{"formula": "gamma-trisilicon tetranitride", "sg": "Fd-3m", "case": "+3% uniaxial strain along [111]", "xc": "PET-OMat-S (machine-learned potential)", "strain-induced change in total energy [meV per atom]": 16.21, "σ (uniaxial, tension positive) [GPa]": 20.18}
{"formula": "Au4Sn", "sg": "I-42m", "xc": "vdW-DF3-opt1", "DOS within ~0.4 eV of EF [states/eV per atom]": 0.271}
{"formula": "KInSe2", "sg": "P-3m1", "xc": "vdW-DF3-opt1", "remark": "without LO-TO splitting", "ω_max(Γ) [cm⁻¹]": 195}
{"formula": "SbBr3", "sg": "P-1", "case": "at 2 GPa", "xc": "evGW0@r2SCAN", "calculated band-gap energy [eV]": 3.1}
{"formula": "BeCN2", "sg": "I-4m2", "xc": "PBEsol", "cell volume per atom [Å^3/atom]": 9}
{"formula": "BaRh2Cu3", "sg": "P6/mmm", "case": "on the lattice of BaRh2Zn3", "xc": "optB88-vdW", "DOS within ~0.2 eV of EF [states/eV per atom]": 1.010}
{"formula": "SrMg2AsP", "sg": "P-3m1", "case": "2 + 2 superlattice", "xc": "PBEsol+D3", "heat of formation [eV per atom]": -1.0}
{"formula": "K6H4IBr", "sg": "C2/m", "xc": "HSE06", "calculated band-gap energy [eV]": 4.6}
{"formula": "ordered Mg0.5Zn0.25Cd0.25Te", "sg": "Pm", "case": "+2.4% biaxial strain in the (001) plane", "xc": "SevenNet-l3i5 (machine-learned potential)", "cell volume per atom [Å^3/atom]": 35}
{"formula": "WNb2AlC2", "sg": "P3m1", "xc": "r2SCAN", "heat of formation [eV per atom]": -0.4}
{"formula": "Cs2MoOF5", "sg": "I4mm", "xc": "PET-OMat-S+D3(BJ) (machine-learned potential)", "min. optical phonon freq. at Γ (imag. as negative) [cm⁻¹]": 48.83}
{"formula": "Si", "sg": "Ia-3", "case": "+0.5% biaxial strain in the (111) plane", "xc": "r2SCAN", "unit-cell edge length a [Å]": 6.662, "mass density [g cm⁻³]": 2.524, "mean nearest-neighbor separation [Å]": 2.318, "d_min(Si–first shell) [Å]": 2.316, "longest Si–X distance (X = first-shell neighbor) [Å]": 2.403, "strain perpendicular to the (111) plane [%]": -0.214, "experiment": "Si (Si-III (BC8), Ia-3): a = 6.636 Å (metastable, recovered to ambient pressure); Si (Si-III (gamma), cubic, Ia-3): density 2.559 g/cm³ (metastable, after pressure release)"}
{"formula": "Ba2Au3Ga", "sg": "Pmm2", "xc": "BLYP", "DOS within ~0.2 eV of EF [states/eV per atom]": 0.560}
{"formula": "TiMnIrSn", "sg": "F-43m", "xc": "PET-OMat-S (machine-learned potential)", "highest Gamma-point phonon wavenumber of the calculated cell [cm⁻¹]": 279.1}
{"formula": "B5N3PAs", "sg": "Imm2", "xc": "PBEsol", "remark": "without LO-TO splitting", "ω_max(Γ) [cm⁻¹]": 1021}
{"formula": "InAl6Sb7", "sg": "R3m", "xc": "PBEsol", "elastic constant C13 [GPa]": 28.42, "elastic constant C33 [GPa]": 99.72, "elastic constant C44 [GPa]": 24.38, "Poisson's ratio from the Hill-averaged bulk and shear moduli": 0.275, "Vickers hardness predicted by an empirical model [GPa]": 4.170, "polycrystalline longitudinal sound velocity [km s⁻¹]": 4.454}